r²SCAN+rVV10 gives Tl2GeS3 (space group P-1) a K0 of 22 GPa. LAK gives Li2CaP2 (space group I4/mmm) a density of 2.23 g/cm³. DFT (r2SCAN) predicts that monoclinic nickel cobalt sulfide (NiCo₂S₄) (space group #12) has a maximum on-site magnetic moment of 1.11 μ_B, a spontaneous magnetization of 0.00 T, a modulus of the electron spin polarization P(EF) of 0.00 % and an E(lowest non-FM order) − E(FM) of -78 meV per magnetic atom. DFT (r2SCAN) gives Cr5Ga (space group P-3m1) a maximum on-site magnetic moment of 2.61 μ_B, a spontaneous magnetization of 0.44 T and a modulus of the electron spin polarization P(EF) of 100 %. AMSET (on r²SCAN's bands) predicts that PdP2 (space group C2/c) has a μn in the cell of 2656.1 cm² V⁻¹ s⁻¹ and a hole mobility in the cell of 249.2 cm² V⁻¹ s⁻¹. PBEsol+DMFT at 600 K with no U on the anions gives triclinic ZnNi₉O₁₀ (space group #2) (double counting: following, bands: pbesol, kelvin: 600) a smaller of the magnetic-ion shares of the valence and conduction band edge states in DMFT, taken as 0 when no gap exists or a wide band sets it of 0.00 %. DFT (r2SCAN) gives an orthorhombic VMn₂B₄(110) slab (space group #71) a surface formation energy of 2.69 J/m². DFT (r2SCAN) predicts that TaW3 (space group Immm) has a total magnetic moment per atom of 0.00 μB per atom. DFT (PBEsol) predicts that NdFeSi (space group P4/nmm) has a K0 of 82 GPa. r²SCANh gives cubic Mo₃Zn₂N (space group #213) a total magnetic moment per atom of 0.00 μB per atom. DFT (r2SCAN) predicts that D022 TiAl3 (space group I4/mmm) has a modulus of rigidity of 97 GPa and an E-modulus of 228 GPa. When TiAl3 (I4/mmm) is measured, the shear modulus is 93 GPa (tI8, polycrystal, average of single-crystal constants) and the Young's modulus is 215 GPa. DFT (r2SCAN) predicts that a rhombohedral PbMgO₃(112̄0) slab (space group #161) has a VBM depth below vacuum of 7.22 eV.